Computed values

| Compound | Space group | Method | Result | expt. |
|---|---|---|---|---|
| Mn2Rh5SnB2 | P4/mbm | r2SCAN | computed electronic band gap 0.00 eV | - |
| Ni2VO3(PO4) | Cm | r2SCAN+U | elastic stiffness constant C$_{11}$ 232 GPa; elastic stiffness constant C$_{12}$ 81.9 GPa; elastic stiffness constant C$_{13}$ 103 GPa; elastic stiffness constant C$_{22}$ 190 GPa; elastic stiffness constant C$_{23}$ 117 GPa; elastic stiffness constant C$_{33}$ 214 GPa | - |
| AgVO$_3$·H$_2$O | No. 62 | r2SCAN+rVV10 shifted to the HSE06 gap | absorption threshold for vertical transitions at α = 1 μm⁻¹ 3.42 eV; computed offset of the absorption onset above the band gap 0.09 eV; absorption threshold for vertical transitions at α = 10 μm⁻¹ 3.43 eV; absorption coefficient at 589 nm from direct transitions 0.00 per μm; maximum theoretical PV efficiency for a 0.5-micrometer-thick absorber (direct absorption only) 1.5 % | - |
| Au1 Co1 Zn6 | No. 123 | r2SCAN | formation enthalpy -0.06 eV/atom | - |
| Fe4 Mg1 Y1 | No. 216 | r2SCAN | CIELAB lightness L* 79; CIELAB red-green coordinate a* 2; color parameter b* 3; chroma in the CIE L*a*b* colour space 3 | - |
| Ag1 Ga1 Zn4 | No. 216 | r2SCAN | R at λ = 450 nm 80 %; R at λ = 550 nm 82 %; R at λ = 633 nm 79 %; R at λ = 650 nm 79 % | - |
| Mn1 Nb1 O3 | No. 2 | r2SCAN+U | m$_e$* at 18° from a 1.6 m0; electron effective mass m$_e$* (11° off the b-axis) 1.7 m0; electron effective mass along a direction 3° from the reciprocal axis c* 6.2 m0 | - |
| Pa1 S6 U2 | No. 71 | r2SCAN | current spin polarization 100 % | - |
| CaNiCuSi | R3m | r2SCAN | density of states at the Fermi energy 0.38 per eV per atom | - |
| In1 Lu2 | No. 194 | r2SCAN | ⟨q$_{Bader}$⟩(Lu) 1.08 e; ⟨q$_{Bader}$⟩(In) -2.17 e | - |
| F6 Hg1 Si1 | No. 148 | r2SCAN | per-atom electron population of the occupied Hg(5d) states 10; Hg 5d-band center vs. VBM (occupied states) -3.13 eV; per-atom electron population of the occupied Si(3p) states 0.6; Si 3p-band center vs. VBM (occupied states) -4.55 eV; per-atom electron population of the occupied F(2p) states 5.7; F 2p-band center vs. VBM (occupied states) -2.48 eV | - |
| La1 Mn4 Si4 Y1 | No. 123 | r2SCAN | density of states at the Fermi energy 0.53 per eV per atom | - |
| Ba1 Sn1 | No. 141 | r2SCAN | CIELAB lightness L* 71; CIELAB red-green coordinate a* 4; color parameter b* -7; chroma in the CIE L*a*b* colour space 8 | - |
| Y2NiPdGa4 | Amm2 | r2SCAN | real permittivity ε′ at 633 nm -1.9; imaginary part of the dielectric function at 633 nm 20 | - |
| Al2 O3 | No. 160 | r2SCAN | formation enthalpy -3.20 eV/atom | Al2 O3 (δ): formation enthalpy -1665 kJ/mol (298 K) |
| Ba3Bi2InO9 | P-3m1 | r2SCAN | CIELAB lightness L* 40; CIELAB red-green coordinate a* -4; color parameter b* -4; chroma in the CIE L*a*b* colour space 5 | - |